First-principles data

According to DFT-LDA, Al2SeS in P21/m has a computed band gap of 1.4 eV.
According to DFT-LDA, MoSSe in P6<sub>3</sub>mc, #186 has a volume of 18 Å³/atom.
At the DFT (PBE) level, NiCu in P4/mmm, #123 (on the lattice of AuCu) shows a bulk modulus of 25 GPa.
At the r2SCAN meta-GGA level, Ba<sub>2</sub>SrTi<sub>3</sub>O<sub>9</sub> in Cmmm, #65 (+2% biaxial strain in the (001) plane, other dimensions held) shows a mean electron mass of 0.66 m_e.
According to DFT (PBE), MgCdZnO<sub>3</sub> in P3m1, #156 (+0.75% uniaxial strain along [1-100]) (remark: doubtful) has a hole mass (harmonic mean over directions) of 1.114 m_e.
At the DFT (PBE) level, VWSi<sub>4</sub> in C2/m, #12 (+3% biaxial strain in the (001) plane, other dimensions held) shows a density of states within about 0.2 eV of the Fermi level of 0.354 states/eV per atom, an energy relative to the unstrained cell of 33.34 meV/atom and a mean in-plane stress, positive in tension of 12.56 GPa.
At the DFT (PBEsol) level, InAlO<sub>3</sub> in R3m, #160 (-3% biaxial strain in the (11-20) plane, other dimensions held) shows a mean distance to the nearest neighbour of 1.891 Å, a shortest distance from Al to its first shell of neighbours of 1.832 Å and a longest distance from Al to its first shell of neighbours of 1.850 Å.
According to r2SCAN meta-GGA, GeTiO4 in Cmmm (on the lattice of GeSiO4) has a hole mass (harmonic mean over directions) of 1.378 m_e.
At the DFT (PBEsol) level, Si<sub>5</sub>C<sub>3</sub>Ge<sub>2</sub> in I-4m2, #119 (+3.6% uniaxial strain along [001]) shows a mean transverse strain of -1.263 %.
According to DFT (PBE), HfVCr<sub>4</sub> in P-3m1, #164 has a net moment of 0.0 μB/atom.
At the DFT-LDA level, ordered WS<sub>1.5</sub>Se<sub>0.5</sub> in Cm, #8 (+2% biaxial strain in the (100) plane, other dimensions held) (remark: doubtful: it includes the strain energy of another functional's geometry) shows an energy relative to the unstrained cell of 21.91 meV/atom.
According to MACE-MPA-0 (machine-learned potential), LaAgOTe in P3m1, #156 has an energy of formation of -1.6 eV/atom.
According to DFT (PBE), ZrRu<sub>3</sub>B<sub>2</sub> in P6/mmm, #191 has an energy of formation of -0.5 eV/atom.
At the BLYP level, ordered Sn<sub>0.5</sub>Si<sub>0.5</sub>O<sub>2</sub> in Cmmm, #65 shows a volume of 11 Å³/atom.
According to vdW-DF2, In<sub>2</sub>AlSb<sub>3</sub> in P3m1, #156 has a volume of 38 Å³/atom.
According to GLLB-SC, ordered MoSe<sub>0.25</sub>Te<sub>1.75</sub> in Pm, #6 has a mean electron mass of 0.82 m_e.